[HSE06] α-quartz SiO2 (P3221), Cr_Si defect, charge -1, spin 3/2, about C2 symmetry, nucleus: O with 1 Si at 1.58 Å and 1 Cr at 1.83 Å, 1.83 Å from the atom with the most spin, mean of 2 alike: atomic p spin population ρ_p (PAW sphere) = 0.012 electrons